La3Ge6N11 [P4bm] by r²SCAN → vib. free energy (50 K) 73 meV/atom, vib. free energy (100 K) 72 meV/atom, vib. free energy (200 K) 62 meV/atom, vib. free energy (298 K) 46 meV/atom, vib. free energy (600 K) -39 meV/atom, vib. free energy (1000 K) -206 meV/atom
Ba2YAg5Se6 [C2/m] by r2SCAN+rVV10 → vib. free energy (50 K) 18 meV/atom, vib. free energy (100 K) 11 meV/atom, vib. free energy (200 K) -18 meV/atom, vib. free energy (298 K) -60 meV/atom, vib. free energy (600 K) -230 meV/atom, vib. free energy (1000 K) -516 meV/atom